With RPBE//rev-vdW-DF2, we obtain for NH$_2$(ads) on F-precovered Ir(211) with an F areal density of 14.6 × 10^14 cm⁻² (simulation cell of 1.09 nm² in the surface plane) (remark: the same calculation in rev-vdW-DF2 missed its lab check on clean surfaces; the layer rearranges into a higher form than its reference, and a lower one may exist; the layer has a lower arrangement that the search missed) a formation energy relative to NH$_3$(g) and H$_2$(g) of 0.27 eV and a coverage-induced change in adsorption energy from the clean surface (positive if weaker) of 1.10 eV.